compound  symmetry  case  method  remark  isotropic ¹⁷O hyperfine constant A_iso [MHz]  axial component of the ¹⁷O hyperfine tensor, (A∥ − A_iso)/2 [MHz]  ¹⁷O quadrupole coupling constant [MHz]  net spin within the atom's Voronoi cell [electrons]
polar orthorhombic hafnium oxide  Pca21  Sc_Hf–N_O center, charge +1, spin 1/2, on the O site with 3 Hf at a mean 2.10 Å, about C1 symmetry, nucleus: O with 3 Hf at 2.04 to 2.13 Å, 2.56 Å from the atom with the most spin  PBEsol on HSE06 geometries  the electron may be partly the host's own  -8.33  -6.60  1.47  0.042